PdNiGe2 (space group Pmn21) was studied in MACE-MPA-0 (machine-learned potential), where its Hill shear modulus equals 44.24 GPa and its isotropic Young's modulus in the Voigt–Reuss–Hill (VRH) scheme equals 118.1 GPa.